Simulation summary

Na2TeO4 (Fddd) was studied in DFT-PBE, where its VRH shear modulus G equals 15.20 GPa, its Hill-averaged Young's modulus equals 39.33 GPa, its ν_VRH equals 0.293, its longitudinal wave velocity of the polycrystalline aggregate equals 3.869 km/s and its isotropic aggregate V_S equals 2.092 km/s. GaC2N (P2221) was studied in SevenNet-0 (machine-learned potential) (remark: doubtful: it relaxed to a cell whose proportions differ from the given one's by over 8%), where its VRH shear modulus G equals 130.2 GPa, its Hill-averaged Young's modulus equals 336.0 GPa, its ν_VRH equals 0.290, its Vickers hardness (empirical model) equals 19.67 GPa, its longitudinal wave velocity of the polycrystalline aggregate equals 9.019 km/s and its isotropic aggregate V_S equals 4.908 km/s. vacancy-ordered double perovskite PtCs2I6 was studied in MACE-MPA-0+D3(BJ) (machine-learned potential), where its VRH shear modulus G equals 5.81 GPa, its Hill-averaged Young's modulus equals 14.92 GPa, its second-order elastic constant C11 equals 16.70 GPa, its second-order elastic constant C12 equals 8.88 GPa, its second-order elastic constant C44 equals 7.59 GPa and its ν_VRH equals 0.283. GeSSe (P3m1) was studied in rVV10, where its VRH shear modulus G equals 10.59 GPa, its Hill-averaged Young's modulus equals 28.99 GPa, its second-order elastic constant C11 equals 73.81 GPa, its second-order elastic constant C12 equals 49.16 GPa, its second-order elastic constant C13 equals 26.04 GPa and its second-order elastic constant C33 equals 32.13 GPa. Within PET-OMAD-S (machine-learned potential), B7N6P (I-4m2) is found to have a VRH shear modulus G of 308.5 GPa, a Hill-averaged Young's modulus of 699.6 GPa, a second-order elastic constant C11 of 706.9 GPa, a second-order elastic constant C12 of 31.62 GPa, a second-order elastic constant C13 of 184.3 GPa and a second-order elastic constant C33 of 659.5 GPa. Within EAM (force field), Fe (I4/mmm) (remark: doubtful) is found to have a VRH shear modulus G of 30.01 GPa, a Hill-averaged Young's modulus of 81.96 GPa, a ν_VRH of 0.366, a longitudinal wave velocity of the polycrystalline aggregate of 4.273 km/s, an isotropic aggregate V_S of 1.966 km/s and a θ_D from elastic constants of 288.5 K. When Fe (Im-3m) is measured, the longitudinal speed of sound is 5960 m/s, or 5.96 km/s (298 K, Armco iron). When Fe (bcc, Im-3m) is measured, the transverse speed of sound is 3226 m/s (polycrystal). When Fe (phase not stated) is measured, the Debye temperature is 466 K (1 to 20 K, calorimetric, low-temperature limit). When Fe (α, Im-3m) is measured, the shear modulus is 80 GPa (298 K) and the Poisson's ratio is 0.29 (298 K). When Fe (α, bcc, Im-3m) is measured, the Young's modulus is 207 GPa (298 K). Within DFT-PBEsol, In6PAs2Sb3 (P3m1) is found to have a VRH shear modulus G of 23.53 GPa, a Hill-averaged Young's modulus of 60.89 GPa, a second-order elastic constant C11 of 85.07 GPa, a second-order elastic constant C12 of 32.72 GPa, a second-order elastic constant C13 of 28.44 GPa and a second-order elastic constant C33 of 93.05 GPa. Co2FeS4 (C2/m) was studied in PET-OMat-S (machine-learned potential), where its VRH shear modulus G equals 56.78 GPa, its Hill-averaged Young's modulus equals 138.5 GPa, its ν_VRH equals 0.219, its longitudinal wave velocity of the polycrystalline aggregate equals 5.490 km/s, its isotropic aggregate V_S equals 3.292 km/s and its θ_D from elastic constants equals 453.4 K.